Simulation summary

1. orthorhombic copper silicide Cu₂Si (space group Immm): r²SCAN copper 3d occupation number per atom 9.7, copper 3d band centre (filled states only, Fermi level at zero) -3.93 eV, silicon 3p occupation number per atom 3.2, silicon 3p band centre (filled states only, Fermi level at zero) -4.82 eV
2. monoclinic indium gallium aluminum sulfide In₂GaAlS₆ (space group C2/c): r²SCAN aluminum 3p occupation number per atom 1.5, sulfur 3p occupation number per atom 4.6, occupied S 3p band center relative to the valence band maximum -2.21 eV
3. orthorhombic TiIBr₂ (space group Amm2): r2SCAN+U+rVV10 titanium 3d occupation number per atom 2.5, occupied Ti 3d band center relative to the valence band maximum -2.17 eV, iodine 5p occupation number per atom 5.3, occupied I 5p band center relative to the valence band maximum -1.95 eV, bromine 4p occupation number per atom 5.4, occupied Br 4p band center relative to the valence band maximum -2.80 eV
4. tetragonal barium lanthanum cadmium oxide BaLa₂CdO₅ (space group I4/mcm): r²SCAN barium 5p occupation number per atom 5.9, occupied Ba 5p band center relative to the valence band maximum -11.59 eV, lanthanum 5d occupation number per atom 1.2, occupied La 5d band center relative to the valence band maximum -2.19 eV, lanthanum 4f occupation number per atom 0.2, occupied La 4f band center relative to the valence band maximum -1.34 eV